Simulation summary

Task: estimate the MACE-MPA-0 (machine-learned potential) result for Mg5Pd4Co (P4/mmm).
Answer: B_0 87 GPa

Q: What does SevenNet-l3i5+D3(BJ) (machine-learned potential) give for In4GaYN6 (P3)?
A: The B_0 is 134 GPa.